DFT results

When La3P2 (P-3m1) is calculated with r2SCAN+rVV10, the nearest neighbours (La–P) is 2.91 Å. We ran r2SCAN on CdO (Fm-3m) and found that its nearest neighbours (Cd–O) is 2.35 Å. We ran r2SCAN+rVV10 on C7H6N4Zn (C2/c) and found that its nearest neighbours (C–H) is 1.08 Å, its nearest neighbours (C–N) is 1.34 Å, its nearest neighbours (C–C) is 1.39 Å and its nearest neighbours (Zn–N) is 1.96 Å. We ran r2SCAN on Ag2BiNa4P (Amm2) and found that its nearest neighbours (Ag–P) is 2.45 Å, its nearest neighbours (Ag–Bi) is 2.78 Å, its nearest neighbours (Na–Na) is 3.09 Å and its nearest neighbours (Na–P) is 3.09 Å. We ran r2SCAN+rVV10 on rock-salt CaTe (Fm-3m) and found that its nearest neighbours (Ca–Te) is 3.17 Å. We ran r2SCAN+rVV10 on Sr6IrZn (C2/m) and found that its nearest neighbours (Sr–Ir) is 2.91 Å and its nearest neighbours (Sr–Zn) is 3.16 Å. When spinel ZnGa2O4 (Fd-3m) is calculated with r2SCAN, the nearest neighbours (Zn–O) is 1.97 Å and the nearest neighbours (Ga–O) is 1.99 Å. We ran r2SCAN on GdCu2 (Imma) and found that its nearest neighbours (Cu–Cu) is 2.48 Å and its nearest neighbours (Gd–Cu) is 2.96 Å. When sulvanite-type Cu3TaTe4 is calculated with r2SCAN+rVV10, the nearest neighbours (Cu–Te) is 2.59 Å and the nearest neighbours (Ta–Te) is 2.65 Å. When Ga5Gd3O12 (Ia-3d) is calculated with r2SCAN, the nearest neighbours (Ga–O) is 1.85 Å and the nearest neighbours (Gd–O) is 2.37 Å. We ran r2SCAN+rVV10 on Cl8Ge2MgPb (P-1) and found that its nearest neighbours (Ge–Cl) is 2.34 Å, its nearest neighbours (Mg–Cl) is 2.45 Å and its nearest neighbours (Pb–Cl) is 2.85 Å. When Ge2SeTe (Pm) is calculated with r2SCAN+rVV10, the nearest neighbours (Ge–Se) is 2.59 Å and the nearest neighbours (Ge–Te) is 2.81 Å. We ran r2SCAN on FeSiU (Pnma) and found that its nearest neighbours (Fe–Si) is 2.42 Å and its nearest neighbours (U–Fe) is 2.75 Å.